Calculated properties

With r2SCAN, we obtain for aluminum in an interstitial position (Al$_{i}$) in α-N$_4$Si$_3$ (P31c) (remark: the guest may have taken a host atom's site) a shortest Al–N bond length, q = +1 of 1.80 Å, a shortest Al–N bond length, q = 0 of 1.81 Å and a shortest Al–N bond length, q = -1 of 1.81 Å.